Calculated properties

With rev-vdW-DF2, we obtain for the H-transfer step from adsorbed SiH$_2$N(CH$_3$)$_2$ to the Mo(110) surface, SiH$_2$N(CH$_3$)$_2$* → SiHN(CH$_3$)$_2$* + H* (remark: not checked against measurements) a reaction energy (each species adsorbed separately) of -0.31 eV.
Calculations on the CH2C(O)CHCCHC + O → CHC(O)CHCCHC + OH reaction with all species adsorbed on Ru(0001) with RPBE//rev-vdW-DF2 (remark: not checked against measurements) yield a reaction energy (each species adsorbed separately) of 1.01 eV.